Crystal & Symmetry & Functional & Magnetic moment per atom [μ_B/atom] \\
\hline
CsPbCo$_2$O$_6$ & P312 & r²SCAN+rVV10 & 0.0 \\